Calculated properties

| Compound | Space group | Case | Theory | Remark | VBM depth below vacuum [eV] |
|---|---|---|---|---|---|
| (100)-oriented BiO$_3$Sc surface | P2$_1$/c, No. 14 | 13.0 Å thick layer | HSEsol+SOC | - | 6.57 |
| ordered Mg$_{0.5}$Hg$_{0.5}$S | - | (010) film, about 9 Å thick, orientation given in the ordered crystal's axes, with lead in place of the outermost mercury | HSE06 | - | 6.86 |
| H$_2$S$_2$SeTh$_2$ | - | substitutional tellurium on the selenium site in a sheet, on 1 of 4 sublattice sites | r2SCAN+D4 | - | 7.42 |
| CuBiO3 | P21/c | (001) surface, 8.4 Å film | r2SCAN+D3(BJ)-ATM | - | 5.62 |
| (100)-oriented ordered Mg$_{0.5}$Zn$_{0.5}$O surface | P4/nmm, No. 129 | 7.5 Å thick layer | r²SCAN | - | 4.61 |
| GeO$_4$Ti | - | (100) film, about 9 Å thick, orientation given in the ordered crystal's axes, with hafnium in place of the outermost titanium | GGA-PBEsol | - | 6.34 |
| (100)-oriented ordered Cd$_{0.8}$Hg$_{0.2}$O surface | C2/m, No. 12 | 4.8 Å thick layer | HSE06 | - | 5.20 |
| (100)-oriented BrO$_4$Rb surface | Pnma, No. 62 | 4.7 Å thick layer | PBEsol+D3(BJ) | - | 7.48 |
| Bi2SSe2 | R3m | sheet, 3 layers | r2SCAN+rVV10 | doubtful | 6.40 |
| Sn2PtS6 | C2/m | sheet, 1 layer | HSE06+D3 | - | 6.98 |
| BeCN2 | - | (100) film, about 9 Å thick (on the ordered crystal's own axes) | r²SCAN | - | 6.29 |
| (11-20)-oriented La$_2$O$_6$PtZn surface | R-3, No. 148 | 5.7 Å thick layer | WC | - | 5.24 |
| (11-20)-oriented AsISr$_2$ surface | R-3m, No. 166 | 18.2 Å thick layer | r²SCAN | - | 3.56 |
| AlPS4 | C2/m | sheet, 2 layers | r2SCAN+D3(BJ) | - | 6.43 |
| (010)-oriented BiCaClO$_2$ surface | P2$_1$/m, No. 11 | 8.2 Å thick layer | PBEsol+D3(BJ) | - | 5.90 |
| (100)-oriented CdMgO$_4$Zn$_2$ surface | I-4m2, No. 119 | 4.4 Å thick layer | r²SCAN | - | 4.71 |
| BaCo2F6 | P-31m | (11-20) surface, 5.3 Å film | r²SCAN | - | 5.52 |
| (100)-oriented Ba$_4$BiOP surface | I4mm, No. 107 | 10.2 Å thick layer | r2SCAN+rVV10 | - | 2.11 |
| CdHg4S2Se3 | Imm2 | (100) surface, 8.5 Å film | GGA-PBEsol | - | 5.43 |
| Cu2CdSiS2Se2 | Fmm2 | (110) surface, 8.3 Å film | HSE06 | - | 6.12 |
| Cd2Hg3STe4 | Cm | (010) surface, 4.5 Å film | HSE06 | - | 5.75 |
| SbSe$_2$ | C2/m, No. 12 | sheet, 1 ML | TASK | - | 5.21 |
| (001)-oriented AlBiO$_3$ surface | Pcca, No. 54 | 14.7 Å thick layer | r2SCAN+D4 | - | 5.87 |
| MgTe | R-3m, No. 166 | sheet, 1 ML | rVV10 | - | 6.02 |
| (010)-oriented S$_2$SnSr surface | Cm, No. 8 | 8.8 Å thick layer | LDA | - | 3.98 |
| (11-20)-oriented Ga$_4$HgSb$_4$Te surface | R3m, No. 160 | 8.7 Å thick layer | HSEsol | - | 5.06 |
| CrAlSe3 | Cmc21 | sheet, 1 layer | MVS | - | 6.41 |
| Pt$_2$SSe$_7$Sn$_2$ | Cm, No. 8 | sheet, 2 layers thick | TASK | doubtful | 5.94 |
| (010)-oriented Bi$_2$GeSe$_5$Sn surface | Cm, No. 8 | 8.7 Å thick layer | LDA | - | 4.97 |
| (11-20)-oriented Al$_2$NP surface | R3m, No. 160 | 5.2 Å thick layer | GGA-PBEsol | - | 5.22 |
| Pb3CdSSe3 | - | sheet | SCAN | doubtful | 4.80 |
| F$_8$MgO$_2$V$_2$ | - | neutral vanadium-site vacancy in a sheet, simulation box of 26 atoms | r²SCAN | doubtful | 9.65 |